Simulation summary

According to r²SCAN, the (101) surface of Zr2Ir (space group I4/mcm) (4.3 Å film) (remark: doubtful: it includes the strain energy of another functional's geometry) has a surface energy per unit area of 1.8 J/m².
According to GGA-PBEsol, a (110) slab of rock salt tantalum carbide (11.0 Å film) has a surface energy per unit area of 3.6 J/m². When TaC (phase not stated) is measured, the mean surface energy is 1.29 J/m² (1373 K).
At the MACE-MPA-0 (machine-learned potential) level, the (11-20) surface of WMoN (space group R3m) (4.3 Å film) shows a surface energy per unit area of 2.2 J/m².
At the WC level, a (110) slab of cubic Pd2LiSb (space group Fm-3m, #225) (9.0 Å film) shows a surface energy per unit area of 1.0 J/m².
According to GGA-PBE, the (001) surface of rock-salt ZnO (space group Fm-3m) (8.5 Å film) (remark: doubtful: it includes the strain energy of another functional's geometry) has a surface energy per unit area of 0.7 J/m².
At the RPBE level, a (001) slab of rock salt titanium nitride (6.4 Å film) (remark: doubtful: it includes the strain energy of another functional's geometry) shows a surface energy per unit area of 1.1 J/m².
At the GGA-PBE level, the (100) surface of D022 VNi3 (space group I4/mmm) (3.5 Å film) shows a surface energy per unit area of 2.6 J/m².
According to GGA-PBE, a (10-10) slab of hexagonal potassium phosphide (K3P) (space group P63/mmc, #194) (9.9 Å film) has a surface energy per unit area of 0.4 J/m².
At the r²SCAN level, a (11-20) slab of rhombohedral Si5CGe4 (space group R3m, #160) (5.6 Å film) (remark: doubtful: it includes the strain energy of another functional's geometry) shows a surface energy per unit area of 1.0 J/m².
At the DFT-LDA level, a (010) slab of baddeleyite (zirconia) (5.2 Å film) shows a surface energy per unit area of 2.7 J/m². Experimentally, ZrO2 (monoclinic, P21/c) has a mean surface energy of 3.4 J/m² (surface enthalpy, anhydrous surface, averaged over facets, calorimetry on nanoparticles).
According to r²SCAN, a (100) slab of orthorhombic Nb3HfN4 (space group Imm2, #44) (7.5 Å film) (remark: doubtful: it includes the strain energy of another functional's geometry) has a surface energy per unit area of 2.7 J/m².
At the GGA-PBE level, a (100) slab of orthorhombic ordered InAs0.5Sb0.5 (space group Pmn21, #31) (6.8 Å film) shows a surface energy per unit area of 0.4 J/m².
According to DFT-LDA, the (010) surface of monoclinic HfO2 (space group P21/c) (5.2 Å film) has a surface energy per unit area of 3.1 J/m².
At the PW91 level, a (10-10) slab of trigonal Ni2MgO3 (space group P-3m1, #164) (7.7 Å film) (remark: doubtful: it includes the strain energy of another functional's geometry) shows a surface energy per unit area of 2.3 J/m².
At the GGA-PBE level, a (100) slab of monoclinic VTiGeSi3 (space group C2, #5) (8.2 Å film) (remark: doubtful: it includes the strain energy of another functional's geometry) shows a surface energy per unit area of 1.8 J/m².
At the SevenNet-l3i5 (machine-learned potential) level, the (11-20) surface of In5Sb4Bi (space group R3m) (7.0 Å film) shows a surface energy per unit area of 0.3 J/m².
At the SevenNet-l3i5 (machine-learned potential) level, a (001) slab of β-AlGaO3 (16.7 Å film) shows a surface energy per unit area of 1.1 J/m².
At the DFT-LDA level, the (100) surface of WMoSi4 (space group C2/m) (7.8 Å film) (remark: doubtful: it includes the strain energy of another functional's geometry) shows a surface energy per unit area of 2.7 J/m².
According to PET-MAD-S 1.6 (machine-learned potential), a (100) slab of orthorhombic MoWVSi6 (space group Fmm2, #42) (4.5 Å film) has a surface energy per unit area of 2.2 J/m².
At the r²SCAN level, the (010) surface of ZrGeO4 (space group Cmmm) (16.7 Å film) shows a surface energy per unit area of 1.3 J/m².
At the PET-OMAD-S (machine-learned potential) level, a (11-20) slab of rhombohedral Ge2SiC (space group R3m, #160) (7.1 Å film) shows a surface energy per unit area of 0.9 J/m².
At the GGA-PBE level, a (100) slab of orthorhombic PdPtSi2 (space group Pmn21, #31) (7.1 Å film) shows a surface energy per unit area of 1.4 J/m².
At the PET-MAD-S 1.6 (machine-learned potential) level, a (100) slab of tetragonal Rh2ThSi2 (space group I4/mmm, #139) (8.1 Å film) shows a surface energy per unit area of 1.9 J/m².
At the GGA-PBE level, a (001) slab of gamma-TaNO (12.8 Å film) (remark: doubtful: it includes the strain energy of another functional's geometry) shows a surface energy per unit area of 1.0 J/m².